First-principles data

[optB88-vdW] rhombohedral Mn-Fe-Ni compound MnFe2Ni in R-3m: density of states within about 0.2 eV of the Fermi energy = 1.238 states/eV per atom, average Fermi velocity = 2.265 10⁵ m/s, spin polarization near the Fermi level = -21.81 %, maximum spin magnetic moment on a single atom = 2.746 μB
[DFT-r2SCAN] tetragonal Ba-Sr-Mg compound BaSr2Mg in P4mm, on the lattice of BaSr2Zn: density of states within about 0.2 eV of the Fermi energy = 1.062 states/eV per atom, average Fermi velocity = 2.605 10⁵ m/s, direction-averaged ω_p = 2.692 eV, ab-plane unscreened plasma frequency = 2.684 eV, Drude ħω_p (c-axis component) = 2.709 eV, (ρλ)_avg over directions = 24.87 10⁻¹⁶ Ω m²
[MS2] tetragonal yttrium platinum germanide YPtGe3 in I4mm: density of states within about 0.2 eV of the Fermi energy = 0.289 states/eV per atom
[HISS] tetragonal Ti3BC3 in P4/mmm, on the lattice of Sc3BC3: density of states within about 0.2 eV of the Fermi energy = 0.210 states/eV per atom